First-principles data

With r2SCAN meta-GGA, we obtain for Pd8Ti2Mg in C2/m a plasma frequency of 2.98 eV, a square root of the mean-square Fermi velocity of 2.85 ×10⁵ m/s, a λ × ρ_0 of 17.2 ×10⁻¹⁶ Ω m², a lowest free-carrier plasma energy of 2.78 eV, a maximum Drude plasma frequency of 3.18 eV and a ρ × λ (best axis) of 15.4 ×10⁻¹⁶ Ω m².

With r2SCAN meta-GGA, we obtain for In8RhHo2 in P4/mmm a plasma frequency of 4.88 eV, a square root of the mean-square Fermi velocity of 7.84 ×10⁵ m/s, a λ × ρ_0 of 17.0 ×10⁻¹⁶ Ω m², a lowest free-carrier plasma energy of 3.66 eV, a maximum Drude plasma frequency of 5.39 eV and a ρ × λ (best axis) of 14.3 ×10⁻¹⁶ Ω m².

With r2SCAN meta-GGA, we obtain for GaZn2PtSr in Imm2 a plasma frequency of 5.46 eV, a square root of the mean-square Fermi velocity of 7.82 ×10⁵ m/s, a λ × ρ_0 of 13.5 ×10⁻¹⁶ Ω m², a lowest free-carrier plasma energy of 4.63 eV, a maximum Drude plasma frequency of 5.98 eV and a ρ × λ (best axis) of 11.2 ×10⁻¹⁶ Ω m².

Calculations on AuPbAg2Br8 in P2/m with r²SCAN+rVV10 yield a plasma frequency of 1.20 eV, a square root of the mean-square Fermi velocity of 1.98 ×10⁵ m/s, a λ × ρ_0 of 78.1 ×10⁻¹⁶ Ω m², a lowest free-carrier plasma energy of 0.75 eV, a maximum Drude plasma frequency of 1.53 eV and a ρ × λ (best axis) of 58.9 ×10⁻¹⁶ Ω m².

Calculations on La3Pd4Au2 in C2/m with r2SCAN meta-GGA yield a plasma frequency of 3.37 eV, a square root of the mean-square Fermi velocity of 4.59 ×10⁵ m/s, a λ × ρ_0 of 21.2 ×10⁻¹⁶ Ω m², a lowest free-carrier plasma energy of 2.85 eV, a maximum Drude plasma frequency of 3.61 eV and a ρ × λ (best axis) of 17.5 ×10⁻¹⁶ Ω m².

With r2SCAN meta-GGA, we obtain for Y6SiSe5 in C2/m a plasma frequency of 4.09 eV, a square root of the mean-square Fermi velocity of 6.32 ×10⁵ m/s, a λ × ρ_0 of 19.5 ×10⁻¹⁶ Ω m², a lowest free-carrier plasma energy of 3.85 eV, a maximum Drude plasma frequency of 4.27 eV and a ρ × λ (best axis) of 18.2 ×10⁻¹⁶ Ω m².

With r2SCAN meta-GGA, we obtain for Zr2Cu7 in C2/m a plasma frequency of 3.60 eV, a square root of the mean-square Fermi velocity of 3.30 ×10⁵ m/s, a λ × ρ_0 of 13.5 ×10⁻¹⁶ Ω m², a lowest free-carrier plasma energy of 3.20 eV, a maximum Drude plasma frequency of 4.13 eV and a ρ × λ (best axis) of 10.6 ×10⁻¹⁶ Ω m².

With r2SCAN meta-GGA, we obtain for ZnAuAgSc in F-43m a plasma frequency of 5.80 eV, a square root of the mean-square Fermi velocity of 6.63 ×10⁵ m/s and a λ × ρ_0 of 10.2 ×10⁻¹⁶ Ω m².

With r2SCAN meta-GGA, we obtain for ZnPd2Ba in Pmmn a plasma frequency of 4.00 eV, a square root of the mean-square Fermi velocity of 6.46 ×10⁵ m/s, a λ × ρ_0 of 21.1 ×10⁻¹⁶ Ω m², a lowest free-carrier plasma energy of 2.14 eV, a maximum Drude plasma frequency of 5.15 eV and a ρ × λ (best axis) of 14.0 ×10⁻¹⁶ Ω m².

With r2SCAN meta-GGA, we obtain for Ba2Pd4In3Bi in P-4m2 a plasma frequency of 3.79 eV, a square root of the mean-square Fermi velocity of 5.79 ×10⁵ m/s, a λ × ρ_0 of 20.6 ×10⁻¹⁶ Ω m², a lowest free-carrier plasma energy of 2.18 eV, a maximum Drude plasma frequency of 4.37 eV and a ρ × λ (best axis) of 15.4 ×10⁻¹⁶ Ω m².

Calculations on IrRu3La2 in R-3m with r2SCAN meta-GGA yield a plasma frequency of 3.14 eV, a square root of the mean-square Fermi velocity of 2.59 ×10⁵ m/s, a λ × ρ_0 of 15.7 ×10⁻¹⁶ Ω m², a lowest free-carrier plasma energy of 2.82 eV, a maximum Drude plasma frequency of 3.29 eV and a ρ × λ (best axis) of 14.8 ×10⁻¹⁶ Ω m².

Calculations on Ga3Rh2Y in Cmcm with r2SCAN meta-GGA yield a plasma frequency of 4.19 eV, a square root of the mean-square Fermi velocity of 5.60 ×10⁵ m/s, a λ × ρ_0 of 16.5 ×10⁻¹⁶ Ω m², a lowest free-carrier plasma energy of 3.60 eV, a maximum Drude plasma frequency of 4.72 eV and a ρ × λ (best axis) of 13.3 ×10⁻¹⁶ Ω m².

With r2SCAN meta-GGA, we obtain for Ga3V12Ge in Pmmm a plasma frequency of 2.94 eV, a square root of the mean-square Fermi velocity of 2.05 ×10⁵ m/s, a λ × ρ_0 of 12.5 ×10⁻¹⁶ Ω m², a lowest free-carrier plasma energy of 2.86 eV, a maximum Drude plasma frequency of 3.01 eV and a ρ × λ (best axis) of 11.9 ×10⁻¹⁶ Ω m².

Calculations on Zn3Cu3Ni2 in P-62m with r2SCAN meta-GGA yield a plasma frequency of 5.99 eV, a square root of the mean-square Fermi velocity of 7.11 ×10⁵ m/s, a λ × ρ_0 of 10.5 ×10⁻¹⁶ Ω m², a lowest free-carrier plasma energy of 5.83 eV, a maximum Drude plasma frequency of 6.07 eV and a ρ × λ (best axis) of 9.40 ×10⁻¹⁶ Ω m².

Calculations on Al2In3Sr3 in C2/m with r2SCAN meta-GGA yield a plasma frequency of 3.44 eV, a square root of the mean-square Fermi velocity of 5.59 ×10⁵ m/s, a λ × ρ_0 of 24.8 ×10⁻¹⁶ Ω m², a lowest free-carrier plasma energy of 3.04 eV, a maximum Drude plasma frequency of 3.97 eV and a ρ × λ (best axis) of 19.8 ×10⁻¹⁶ Ω m².

With r2SCAN meta-GGA, we obtain for CuRh2Mn in P4/mmm a plasma frequency of 5.76 eV, a square root of the mean-square Fermi velocity of 3.91 ×10⁵ m/s, a λ × ρ_0 of 6.64 ×10⁻¹⁶ Ω m², a lowest free-carrier plasma energy of 5.07 eV, a maximum Drude plasma frequency of 6.08 eV and a ρ × λ (best axis) of 6.01 ×10⁻¹⁶ Ω m².